Computed values

| crystal | symmetry | functional | bulk modulus [GPa] |
|---|---|---|---|
| ternary skutterudite Ge3Ir2Se3 | - | r2SCAN+rVV10 | 125 |
| Li2Ta4O11 | R-3c | r2SCAN+rVV10 | 172 |
| CsSbS2 | P2_1/c | r2SCAN+rVV10 | 21 |
| Zn2SiO4-II | - | r²SCAN | 148 |